Calculations on Ba3RhAg (space group P21/m) with r2SCAN meta-GGA yield an occupation n_5p per Ba atom of 6.0, an occupied Ba 5p band centre relative to E_F of -14.02 eV, an occupation n_4d per Rh atom of 9.1, an occupied Rh 4d band centre relative to E_F of -1.77 eV, an occupation n_4d per Ag atom of 9.9 and an occupied Ag 4d band centre relative to E_F of -4.77 eV.